Computed values

Compound & Case & expt. & Theory & Surface energy σ [J m⁻²] \\
\hline
brookite (TiO₂) & (010) surface, outermost layer O, subsurface Ti & TiO2 (brookite, Pbca): mean surface energy = 1 J/m² (calorimetry) & r2SCAN & 1.20 \\